When Rh5Ni2 [I4/mmm] is calculated with DFT (PBEsol), the length of lattice vector a is 2.653 Å and the lattice parameter c is 25.20 Å.